crystal & case & functional & remark & result \\
\hline
isolated neutral P–As atom pair & most stable electronic state found, E = 0 for the dissociated atoms & scalar-relativistic MP2 & not checked against measurements & two-body interaction energy at 0.5 Å separation 994.1 eV; two-body interaction energy at 0.6 Å separation 557.9 eV; two-body interaction energy at 0.7 Å separation 318.6 eV; two-body interaction energy at 0.8 Å separation 193.1 eV; two-body interaction energy at 0.9 Å separation 123.2 eV; two-body interaction energy at 1 Å separation 80.68 eV \\
isolated neutral Zn–Ge atom pair & most stable electronic state found, E = 0 for the dissociated atoms & scalar-relativistic Hartree-Fock & not checked against measurements & two-body interaction energy at 2 Å separation 1.123 eV; two-body interaction energy at 2.2 Å separation 0.175 eV \\
an isolated pair of neutral Zn and W atoms & lowest electronic state found, relative to the separate atoms & scalar-relativistic PBE0 & not checked against measurements; lacks spin-orbit coupling, which matters here & two-body interaction energy at 1 Å separation 161.4 eV; two-body interaction energy at 1.1 Å separation 101.8 eV; two-body interaction energy at 1.2 Å separation 65.06 eV; two-body interaction energy at 1.3 Å separation 42.34 eV; two-body interaction energy at 1.4 Å separation 28.02 eV; two-body interaction energy at 1.5 Å separation 18.73 eV \\
isolated neutral F–Ga atom pair & most stable electronic state found, E = 0 for the dissociated atoms & scalar-relativistic CCSD(T) & not checked against measurements & two-body interaction energy at 1 Å separation 35.45 eV; two-body interaction energy at 1.1 Å separation 17.55 eV; two-body interaction energy at 1.2 Å separation 6.951 eV; two-body interaction energy at 1.3 Å separation 0.792 eV; two-body interaction energy at 1.4 Å separation -2.706 eV; two-body interaction energy at 1.5 Å separation -4.615 eV \\
isolated neutral Li–Ti atom pair & most stable electronic state found, E = 0 for the dissociated atoms & scalar-relativistic PBE0 & not checked against measurements & two-body interaction energy at 0.7 Å separation 72.57 eV; two-body interaction energy at 0.8 Å separation 46.57 eV; two-body interaction energy at 0.9 Å separation 29.62 eV; two-body interaction energy at 1 Å separation 18.84 eV; two-body interaction energy at 1.1 Å separation 12.16 eV; two-body interaction energy at 1.2 Å separation 8.084 eV \\
an isolated pair of neutral He and In atoms & lowest electronic state found, relative to the separate atoms & scalar-relativistic r2SCAN & not checked against measurements & two-body interaction energy at 1.3 Å separation 6.744 eV; two-body interaction energy at 1.4 Å separation 4.626 eV; two-body interaction energy at 1.5 Å separation 3.221 eV; two-body interaction energy at 1.6 Å separation 2.273 eV; two-body interaction energy at 1.8 Å separation 1.170 eV; two-body interaction energy at 2 Å separation 0.618 eV \\
isolated neutral N–Cu atom pair & most stable electronic state found, E = 0 for the dissociated atoms & scalar-relativistic MP2 & not checked against measurements & two-body interaction energy at 1.5 Å separation -0.484 eV \\
an isolated pair of neutral Rh and Pb atoms & lowest electronic state found, relative to the separate atoms & scalar-relativistic r2SCAN & not checked against measurements & two-body interaction energy at 0.4 Å separation 8235.5 eV; two-body interaction energy at 0.45 Å separation 5751.8 eV; two-body interaction energy at 0.5 Å separation 4144.1 eV; two-body interaction energy at 0.6 Å separation 2307.8 eV; two-body interaction energy at 0.7 Å separation 1335.9 eV; two-body interaction energy at 0.8 Å separation 790.1 eV \\
isolated neutral Kr–Sb atom pair & most stable electronic state found, E = 0 for the dissociated atoms & scalar-relativistic CCSD(T) & not checked against measurements & two-body interaction energy at 2.6 Å separation 1.742 eV; two-body interaction energy at 2.8 Å separation 0.996 eV; two-body interaction energy at 3 Å separation 0.558 eV; two-body interaction energy at 3.25 Å separation 0.259 eV; two-body interaction energy at 3.5 Å separation 0.110 eV; two-body interaction energy at 3.75 Å separation 0.038 eV \\
isolated neutral Ag–Hg atom pair & most stable electronic state found, E = 0 for the dissociated atoms & scalar-relativistic r2SCAN & not checked against measurements & two-body interaction energy at 0.9 Å separation 486.4 eV; two-body interaction energy at 1 Å separation 310.5 eV; two-body interaction energy at 1.1 Å separation 201.7 eV; two-body interaction energy at 1.2 Å separation 132.4 eV; two-body interaction energy at 1.3 Å separation 87.73 eV; two-body interaction energy at 1.4 Å separation 58.11 eV \\
isolated neutral Ga–Ir atom pair & most stable electronic state found, E = 0 for the dissociated atoms & scalar-relativistic r2SCAN & not checked against measurements; lacks spin-orbit coupling, which matters here & two-body interaction energy at 1 Å separation 176.3 eV; two-body interaction energy at 1.1 Å separation 109.9 eV; two-body interaction energy at 1.2 Å separation 68.60 eV; two-body interaction energy at 1.3 Å separation 42.51 eV; two-body interaction energy at 1.4 Å separation 25.78 eV; two-body interaction energy at 1.5 Å separation 15.01 eV \\
isolated neutral Mg–Mo atom pair & most stable electronic state found, E = 0 for the dissociated atoms & scalar-relativistic CCSD(T) & not checked against measurements & two-body interaction energy at 2.4 Å separation 0.208 eV; two-body interaction energy at 2.6 Å separation -0.181 eV; two-body interaction energy at 2.8 Å separation -0.328 eV \\
isolated neutral In–Pt atom pair & most stable electronic state found, E = 0 for the dissociated atoms & scalar-relativistic r2SCAN & not checked against measurements & two-body interaction energy at 0.9 Å separation 479.0 eV; two-body interaction energy at 1 Å separation 303.4 eV \\
an isolated pair of neutral Ni and Sr atoms & lowest electronic state found, relative to the separate atoms & scalar-relativistic r2SCAN & not checked against measurements & two-body interaction energy at 0.25 Å separation 10801.6 eV; two-body interaction energy at 0.3 Å separation 7065.8 eV; two-body interaction energy at 0.35 Å separation 4686.8 eV; two-body interaction energy at 0.4 Å separation 3257.0 eV; two-body interaction energy at 0.45 Å separation 2337.8 eV; two-body interaction energy at 0.5 Å separation 1703.2 eV \\
isolated neutral Al–In atom pair & most stable electronic state found, E = 0 for the dissociated atoms & scalar-relativistic LDA & not checked against measurements & two-body interaction energy at 0.5 Å separation 1193.7 eV; two-body interaction energy at 0.6 Å separation 687.0 eV; two-body interaction energy at 0.7 Å separation 424.3 eV; two-body interaction energy at 0.8 Å separation 270.0 eV; two-body interaction energy at 0.9 Å separation 167.3 eV; two-body interaction energy at 1 Å separation 104.5 eV \\
isolated neutral Ga–Bi atom pair & most stable electronic state found, E = 0 for the dissociated atoms & scalar-relativistic PBE0 & not checked against measurements & two-body interaction energy at 0.8 Å separation 569.7 eV; two-body interaction energy at 0.9 Å separation 348.8 eV; two-body interaction energy at 1 Å separation 215.0 eV \\